Computed values

diffusion of the interstitial F along the (211) twin boundary in C11b MoSi2; RPBE (remark: not checked against measurements; some host atoms leave their sites in the lowest form); energy of the defect at the boundary minus that of the same defect in bulk MoSi2: -2.82 eV